According to r²SCAN, K incorporated on the Ba sublattice (KBa) in BaPd5 (space group P6/mmm) (1 out of 6) has a lattice constant a of 5.529 angstrom, a lattice constant c of 4.364 angstrom, a mean distance between the dopant and its 18 nearest neighbours of 3.402 angstrom and a volume change per atom of -0.604 %.
At the HSE level, Re substituting for Hf in HfO2 (space group P42/nmc) (1 in 16) shows a lattice constant a of 3.571 angstrom, a lattice constant c of 5.144 angstrom, a mean distance between the dopant and its 4 nearest neighbours of 1.996 angstrom and a volume change per atom of -1.090 %.